First-principles data

When tetragonal MoTi2Si (P42/mmc) is calculated with PBEsol, the lowest optical phonon at the zone centre (negative if imaginary) is 133.8 cm⁻¹.
We ran r2SCAN on trigonal GaTaZrC (P-3m1) (remark: without LO-TO splitting) and found that its highest zone-center phonon is 629 cm⁻¹.
When In7PSb6 (I-4m2) is calculated with r2SCAN (remark: doubtful: the gap is so narrow that the bands may be crossed or inverted), the theoretical smallest direct gap is 0.037 eV.
When tetragonal Ni3V (I4/mmm) (with the lattice vectors of TaNi3) is calculated with r2SCAN, the mean distance to the nearest neighbour is 2.545 Å and the mean distance from the V site to its 12 nearest neighbours is 2.571 Å.